Calculated properties

Zr3Si5 in #189 was studied in MACE-MPA-0 (machine-learned potential), where its formation energy per atom equals -0.6 eV/atom.
Within DFT-PBEsol, Cs2Pb2Cl5Br in #38 is found to have a formation energy per atom of -1.5 eV/atom.
CaPtIn2 in Cmcm was studied in DFT-PBEsol, where its formation energy per atom equals -0.7 eV/atom.
CoCuSn2 in #164 was studied in DFT (LDA), where its formation energy per atom equals -0.1 eV/atom.
Within DFT-HSE06, Co4AgRuAl4 in #10 (remark: doubtful) is found to have a formation energy per atom of -0.2 eV/atom.
IrPdCuGa in F-43m was studied in DFT (LDA), where its formation energy per atom equals -0.3 eV/atom.
Pd5Zn in #65 was studied in PET-OMat-S (machine-learned potential), where its formation energy per atom equals -0.2 eV/atom.
Within MACE-MPA-0 (machine-learned potential), Sn4N in Cmmm is found to have a formation energy per atom of 0.4 eV/atom.
Within DFT-PBEsol, Fe3CoNi in Cmcm is found to have a formation energy per atom of 0.0 eV/atom.
Within DFT (LDA), TiHf2O6 in #162 is found to have a formation energy per atom of -3.6 eV/atom.
Ti2TaGe2Si4 in C222 was studied in rVV10, where its formation energy per atom equals -0.3 eV/atom.
Ir6Zn3ZrAl2 in #71 was studied in DFT-PBEsol, where its formation energy per atom equals -0.6 eV/atom.
Within DFT (LDA), ZrGe (zirconium monogermanide) in #63 is found to have a formation energy per atom of -0.9 eV/atom.
Within BEEF-vdW, ZrNb2C2 in #166 is found to have a formation energy per atom of -0.7 eV/atom.
In2Al3As2Sb3 in #44 was studied in PET-MAD-S 1.6 (machine-learned potential), where its formation energy per atom equals -0.3 eV/atom.
LaNiZnGa2 in #119 was studied in OFR2, where its formation energy per atom equals -0.5 eV/atom.
TaAl2W3 in P4/mmm was studied in DFT-PBEsol, where its formation energy per atom equals 0.1 eV/atom.
BaSrPd2As2 in P-3m1 was studied in DFT-HSE06, where its formation energy per atom equals -1.1 eV/atom.
MoPd3 in #139 was studied in DFT-HSE06, where its formation energy per atom equals -0.1 eV/atom.
AgSn2 in #194 was studied in DFT-HSE06, where its formation energy per atom equals 0.1 eV/atom.
TiSiO4 (titanium orthosilicate) in #109 was studied in DFT-PBEsol, where its formation energy per atom equals -2.9 eV/atom.
Within DFT-r2SCAN, LaZrNi4Ga2 in #187 is found to have a formation energy per atom of -0.5 eV/atom.
Within r2SCAN+D3(BJ), AlSe (aluminium monoselenide) in #194 is found to have a formation energy per atom of -0.4 eV/atom.
Within DFT-HSE06, ScTaP2 in #166 (remark: doubtful: it includes the strain energy of another functional's geometry) is found to have a formation energy per atom of -1.2 eV/atom.
SrPd2GeP in #107 was studied in DFT-r2SCAN, where its formation energy per atom equals -0.8 eV/atom.
SrCa2SiCl2 in #71 was studied in DFT-r2SCAN (remark: doubtful: it includes the strain energy of another functional's geometry), where its formation energy per atom equals -1.6 eV/atom.
Cd3ZnSe2Te2 in #38 was studied in DFT (LDA) (remark: doubtful: it includes the strain energy of another functional's geometry), where its formation energy per atom equals -0.4 eV/atom.
Within DFT-HSE06, Ga4NP2As in #121 is found to have a formation energy per atom of -0.4 eV/atom.
Within DFT-HSE06, Ba2SrIn2P4 in #12 is found to have a formation energy per atom of -0.9 eV/atom.
Hf2InC (hafnium indium carbide) in #160 was studied in r2SCAN-L (remark: doubtful: it includes the strain energy of another functional's geometry), where its formation energy per atom equals -0.8 eV/atom.
Within DFT-PBEsol, Ti5MoC3N3 in #156 is found to have a formation energy per atom of -1.3 eV/atom.
Within r2SCAN+D3(BJ), NaBiSeTe in #160 is found to have a formation energy per atom of -0.8 eV/atom.